DFT results

DFT (r2SCAN) run on CuScS2 in P3m1 finished: minimum anti-site pair energy = 1.76 eV
DFT (r2SCAN) run on ScGe2 in Cmcm finished: minimum anti-site pair energy = 2.65 eV
DFT (r2SCAN) run on ZrGa2-type TiAl2, elements: metals finished: minimum anti-site pair energy = 1.61 eV
DFT (r2SCAN) run on MgCoNi in Cmcm, elements: metals finished: minimum anti-site pair energy = -0.02 eV
DFT (r2SCAN) run on ThNbN3 in Cmcm finished: minimum anti-site pair energy = 2.67 eV
DFT (r2SCAN) run on Fe5Sn in C2/m, elements: metals finished: minimum anti-site pair energy = 0.43 eV
DFT (r2SCAN) run on Sc8OsAu2 in C2/m finished: minimum anti-site pair energy = 1.00 eV
DFT (r2SCAN) run on full-Heusler Ni2ZrGa finished: minimum anti-site pair energy = 1.53 eV